Computed values

compound  space group  system  theory  remark  calculated band gap [eV]
Zn3SeS2  Cc  start: r²SCAN  GW (G0W0 from r2SCAN)  -  3.31
BiSc7In8Se16  C2/m  -  HSEsol  without spin-orbit coupling  0.20
InGa2AlO6  P2_1/m  -  DFT-HSE06  -  3.99
Ti8Si8C  Pm  treated as non-magnetic  DFT-r2SCAN  -  0.00